{"compound": "ZrTiSnS6", "system": "Br substituting for S (site 1 of 2) in a sheet, 1 in 24", "method": "LDA", "remark": "doubtful", "total spin moment m_s of the cell [μB]": 0.969}
{"compound": "monoclinic Hf2N4Sc3", "space_group": "C2/m", "method": "r²SCAN", "mean atomic volume [A^3/atom]": 12.9}
{"compound": "CaPtGa2", "space_group": "Cmcm", "system": "(010) surface, 15.1 Å film", "method": "PBEsol", "electronic DOS in a window of about ±0.2 eV centered on the Fermi energy [states/eV per atom]": 0.527}
{"compound": "CsCl-type ruthenium aluminide", "system": "Gd substitutional on Ru (Gd_{Ru}), 25% Gd", "method": "optB88-vdW+U", "electronic DOS in a window of about ±0.4 eV centered on the Fermi energy [states/eV per atom]": 0.519, "spin polarization near the Fermi level [%]": 2.49, "total spin moment m_s of the cell [μB]": 7.425, "maximum site-projected spin moment [μB]": 6.961}
{"compound": "hexagonal HfNbRh6", "space_group": "P-6m2", "system": "Au substitutional on Rh (Au_{Rh}) (site 2 of 2), 1 in 18", "method": "r2SCAN+SOC", "electronic DOS in a window of about ±0.4 eV centered on the Fermi energy [states/eV per atom]": 0.783}
{"compound": "rhombohedral GaMgNiSr", "space_group": "R3m", "system": "Zr substitutional on Sr (Zr_{Sr}), 1 in 8", "method": "HSE06", "ΔE_sub [eV]": 0.65}
{"compound": "orthorhombic Al2Au3(100) slab", "space_group": "Pnma", "system": "17.9 Å film", "method": "LDA", "electronic DOS in a window of about ±0.2 eV centered on the Fermi energy [states/eV per atom]": 0.325}
{"compound": "tetragonal CuRh3Sc4", "space_group": "P4/mmm", "method": "SevenNet-l3i5 (machine-learned potential)", "incompressibility [GPa]": 121}
{"compound": "Sr4Ni4Sn7Si", "space_group": "Cm", "method": "HSE06", "ΔE_f [eV/atom]": -0.49}
{"compound": "monoclinic BiIO3Te", "space_group": "P21/c", "system": "Sn substitutional on Bi (Sn_{Bi}), 1 in 4", "method": "HSE06+D3(BJ)", "remark": "doubtful: it includes the strain energy of another functional's geometry", "ΔE_sub [eV]": 0.66}
{"compound": "orthorhombic Fe2Ni", "space_group": "Pnma", "method": "PBEsol", "ΔE_f [eV/atom]": 0.03}
{"compound": "Ba3IrO7", "space_group": "P4/mbm", "method": "r²SCAN", "spin polarization near the Fermi level [%]": 52.79, "maximum site-projected spin moment [μB]": 0.509}
{"compound": "Cu4Ni", "system": "film with its surfaces parallel to the (110) planes, about 8 Å thick ({210} on the underlying cubic axes), with Ir for the outermost Cu", "method": "HSE06", "electronic DOS in a window of about ±0.2 eV centered on the Fermi energy [states/eV per atom]": 0.337, "spin polarization near the Fermi level [%]": -15.86, "maximum site-projected spin moment [μB]": 0.955}
{"compound": "tetragonal Al2TiV", "space_group": "I4/mmm", "system": "neutral Ti antisite on the vanadium site (Ti_{V}), 36-atom cell", "method": "r²SCAN", "average nearest-neighbor outward relaxation at the defect site [Å]": 0.025, "largest host-atom relaxation distance [Å]": 0.039}
{"compound": "tetragonal CsFI2", "space_group": "P4/mmm", "method": "mTASK", "electron band mass [m_e]": 0.42}
{"compound": "orthorhombic Al12Nb2TiW", "space_group": "Cmm2", "system": "neutral W antisite on the Nb site (W_{Nb}) (site 2 of 2), 48-atom cell, from the pure elements", "method": "optB86b-vdW", "remark": "doubtful: it includes the strain energy of another functional's geometry", "formation energy [eV]": 1.11}